Computed values

compound  space group  system  method  result
Ga3 La1  P63/mmc, No. 194  -  SCAN  electronic DOS in a window of about ±0.4 eV centered on the Fermi energy 0.292 states/eV per atom
Bi1 In1 Se2  R3m, No. 160  (11-20) slab, 8.4 Å film  r2SCAN  CBM depth below vacuum 3.41 eV
Ba3 Ni2 O6  I4/mmm, No. 139  (101) slab, 7.6 Å film  r2SCAN  average nearest-neighbor distance 2.119 angstrom; height difference between the highest and lowest nuclei in the film 7.175 angstrom; minimum interatomic distance 1.803 angstrom
Bi1 Cl6 Cs1 Pb1  P312, No. 149  -  PBEsol  computed electronic band gap 3.44 eV